Calculated properties

Crystal & Case & Theory & Result \\
\hline
pre-reactive complex for gas-phase ligand exchange between SnCl₂ and SiH₂I₂ to form SnClI and SiH₂ClI & singlet & ωB97X-D3(BJ) & separation of the silicon and chlorine atoms between which the reaction forms a bond 3.30 Å; Mayer bond order (MBO) of the Si–Cl bond created during the reaction 0.08 \\
WO₂Cl₂ + SiF₄ → WO₂ClF + SiClF₃ TS (ligand exchange, gas phase) & singlet path & ωB97X-D3(BJ) & Si-Cl distance (forming bond) 2.31 Å; Mayer bond order (MBO) of the Si–Cl bond being formed 0.67 \\
the transition state of the gas-phase addition Ta((CH3)3CN)(N(CH3)2)3 + SiH2Cl2 → Ta(SiH2ClNC(CH3)3)(N(CH3)2)3Cl & singlet path, step 1 of 2 & ωB97X-D3(BJ) & r(Si–Cl) of the scissile bond 2.07 Å; Mayer bond order of the Si–Cl bond broken in the reaction 1.03; separation of the tantalum and chlorine atoms between which the reaction forms a bond 3.09 Å; Mayer bond order (MBO) of the Ta–Cl bond created during the reaction 0.17; separation of the silicon and nitrogen atoms between which the reaction forms a bond 2.64 Å; Mayer bond order (MBO) of the Si–N bond created during the reaction 0.19 \\
ligand redistribution WHCl₄(g) + SiH₄(g) → WH₂Cl₃(g) + SiH₃Cl(g) & - & ωB97X-D3(BJ) & Si-Cl distance (new bond, second product) 2.05 Å; BO_Mayer(Si–Cl) of the new bond in product 2 1.13; Hirshfeld charge of the silicon atom in the second product 0.34 e \\